Computed values

r²SCAN gives Ni3Pd4Cu [P4mm] a volume of 13.0 Å³/atom.
r²SCAN+rVV10 predicts that Sb1 Te4 Ti1 [C2/m] has a volume of 30.5 Å³/atom.
r²SCAN predicts that Ru4 Si2 Sr1 [Cmmm] has a volume of 16.3 Å³/atom.
r²SCAN predicts that Mg1 O8 Pd1 W2 [P4₂/mmc] has a volume of 26.0 Å³/atom.
r²SCAN+rVV10 gives Cs4Cu3AuTe14Se2 [P1] a volume of 34.5 Å³/atom.
PBEsol predicts that Pd5 Te1 [C2/m] has a volume of 15.7 Å³/atom.
r²SCAN+rVV10 gives Au1 Cu4 O4 P1 [P1̄] a volume of 11.7 Å³/atom.
r²SCAN+rVV10 predicts that Ag5AlS4 [I-4] has a volume of 19.4 Å³/atom.
r²SCAN+rVV10 gives auric fluoride (AuF₃) [P6₁22] (spin-restricted) a volume of 14.8 Å³/atom.
r²SCAN predicts that Ca1 Co3 Cu5 [P3m1] has a volume of 13.3 Å³/atom.
r²SCAN+rVV10 gives CuPdTe3 [C2/m] a volume of 24.1 Å³/atom.
r²SCAN+rVV10 gives Ca1 F2 Se4 Sn2 [R3̄m] a volume of 22.3 Å³/atom.